Task: estimate the hybrid DFT (HSE06) result for an O vacancy with 2 Y in place of 2 Hf beside it near the interface of monoclinic HfO2(001) on amorphous SiO2 (0.2 Å into the monoclinic HfO2 from interface 1) (remark: one site in one model; shallow levels aren't counted; the defect moves or rebonds away from this site).
Answer: most stable charge state for EF at the valence band maximum of monoclinic HfO2 2 e and stable charge state for a Fermi level at the conduction band bottom of monoclinic HfO2 -2 e